Calculated properties

rev-vdW-DF2 run on CH2CCHC(CH2)OH* on ScSi(010) (Sc/Si termination, cell with c < a < b) (remark: this method missed its lab check) finished: adsorption energy (negative if bound) = -2.97 eV, formation energy (against CH4(g), H2O(g) and H2(g)) = 4.79 eV
transition-state theory on rev-vdW-DF2//r2SCAN+rVV10 run on OH-terminated amorphous HfO2 (6.7 OH nm⁻²), tetrakis(ethylmethylamido)hafnium adsorbed on a full inhibitor layer of acetylacetone (enol) (bound by Hacac + OH* → C5H7O2* + H2O; 3.3 per nm²), 1.19 nm² cell, gas at 10 Pa (remark: not checked against measurements; crowded by its periodic images; one patch of a glass that a learned potential made; with estimated vibrations) finished: log10 of the equilibrium fractional coverage by the intact molecule, ignoring reactions (250 °C) = -10.8
ωB97X-D3(BJ) run on gaseous ZrCl4(PH3)⁻, doublet, anion of: tetrachloro(phosphine)zirconium finished: Zr-Cl distance (center to ligand) = 2.453 Å, Zr-P distance = 2.703 Å, smallest Cl-Zr-Cl angle = 97 degrees, largest Cl-Zr-Cl angle = 136 degrees, smallest Cl-Zr-P angle = 79 degrees, largest Cl-Zr-P angle = 171 degrees
harmonic transition-state theory on optB88-vdW//rev-vdW-DF2 run on SiHBr2* → SiBr2* + H* on the Si-terminated TaSi2(10-12) surface (remark: the same calculation in rev-vdW-DF2 missed its lab check on barriers) finished: log10 of the forward rate constant in s⁻¹ (200 °C) = 11.7, log10 of the forward rate constant in s⁻¹ (300 °C) = 11.9, log10 of the forward rate constant in s⁻¹ (400 °C) = 12.2, log10 of the backward rate constant in s⁻¹ (300 °C, per site at unit coverages) = 10.6
PBEsol ΔSCF on r2SCAN+rVV10 geometries run on bare TiN(100) surface, surface Ti atom (bonded to 5 N, and to C of the adsorbate; level with the adsorbate-free surface's top heavy atom) beside the adsorbed product of the step Ru(dmbd)(CO)3 → Ru(dmbd)(CO)2* + CO* (dmbd = 2,3-dimethylbutadiene), coverage 0.86 per nm² (remark: its lab check passed, but had no case like this; the product may have lower forms) finished: core-level Ti 2p3/2 binding-energy shift (relative to the substrate's own line) = -0.03 eV
binary-encounter-Bethe (BEB) theory on Hartree-Fock orbitals with an ωB97M-V threshold run on gaseous RhCl3, name: rhodium trichloride (remark: not checked against measurements; Hartree-Fock's electronic state may differ from DFT's; a ground state's spin is unsure) finished: total electron-impact ionization cross section at 100 eV = 13.4 Å², total electron-impact ionization cross section at 200 eV = 10.7 Å², total electron-impact ionization cross section at 500 eV = 6.33 Å², total electron-impact ionization cross section at 1000 eV = 3.85 Å²
optB88-vdW//r2SCAN+rVV10 run on OH-terminated amorphous Al2O3 (7.2 OH nm⁻²), reaction HfCl4 → HfCl3* + Cl*, 1.11 nm² cell (remark: r2SCAN+rVV10 missed its lab check on barriers; one patch of a glass that a learned potential made; other bonds change too; the slab has a lower form) finished: transition-state energy (relative to the separated reactants) = -2.25 eV
r²SCAN run on low-density amorphous InGaZnO4 (4.75 g/cm³), In atom (bonded to 5 O; to 6 O without the defect; 2.56 Å from the defect) at an O vacancy (charge +2; the missing O was bonded to 3 In and 1 Ga; nearest metals In at 2.4 Å, In at 2.6 Å, Ga at 2.7 Å, In at 3.0 Å and Zn at 3.6 Å) (remark: such values missed their lab check, which had only other elements; a learned potential made the glass; the structure isn't a minimum in HSE06; includes a lasting rearrangement of the glass) finished: quadrupole coupling C_Q of ¹¹⁵In = 134 MHz, field-gradient asymmetry η = 0.68
r²SCAN run on wurtzite GaN with Mg on 33.3% of the cation sites and Ta on 16.7% of the cation sites, stress-free, one quasi-random Ga24Mg16Ta8N48 cell, lowest unconstrained path found for polarization reversal in 48 formula units (remark: not checked against measurements) finished: switching barrier = 46.7 meV per formula unit
transition-state theory on rev-vdW-DF2//r2SCAN+rVV10 run on a-Si3N4 with an areal density of 4.3 per nm² for NH2 and 4.3 per nm² for NH, reaction N-H* + Ru(cymene)(chd) → N-Ru(cymene)(chd·H)* (Ru(cymene)(chd) = (1,3-cyclohexadiene)(p-cymene)ruthenium) at a full inhibitor layer of acetylacetone (enol) (bound by Hacac + NH2* → C5H7O2* + NH3; 3.4 per nm²), less one molecule per cell,, 1.16 nm² cell, gas at 10 Pa (remark: not checked against measurements; a by-product's leaving isn't counted; a higher saddle may lie on the way; a spectator ligand has slipped on or left its metal; crowded by its periodic images; from a constrained structure, not a true saddle; its edge-sharing tetrahedra may be unusually reactive; one patch of a glass that a learned potential made; other bonds change too; the slab has a lower form; with estimated vibrations) finished: log10 of the net rate per site in s⁻¹, ignoring competing reactions (150 °C) = -49.7, log10 of the net rate per site in s⁻¹, ignoring competing reactions (250 °C) = -40.4, log10 of the net rate per site in s⁻¹, ignoring competing reactions (350 °C) = -34.0
HSE run on H interstitial at the a-SiO2/a-InGaZnO4 interface, structural model 2, 3.1 Å into the amorphous InGaZnO4 from interface 1, bonded to 1 O at charge +1, bonded to 1 Zn at charge -1 (remark: one site in one model) finished: net spin moment (charge state +1) = 0.00 μB, length of the H atom's shortest bond, to O (charge state +1) = 1.019 Å, intrinsic atomic orbital (IAO) charge of the H atom (charge state +1) = 0.35 e
transition-state theory on r2SCAN+rVV10 run on hydrogenated amorphous silicon, with 10% H (modelled as H12Si108), reaction Si-Si + H2O → Si-OH + H-Si of one molecule with one Si-Si bond, at one 2.34 Å bond picked as typical, with the attacked Si bonded to 4 Si, and the leaving Si to 4 Si at angles of 106°, 106° and 109° to the bond (remark: not checked against measurements; a learned potential made the glass; other bonds change too; some cells of the glass have a lower form; the highest of 2 saddles; a higher saddle may lie on the way; no tunnelling or back reaction) finished: log10 of the rate per bond in s⁻¹ (in equilibrium with the gas at 1 bar, 400 °C) = -9.0, log10 of the rate per bond in s⁻¹ (in equilibrium with the gas at 1 bar, 900 °C) = -2.8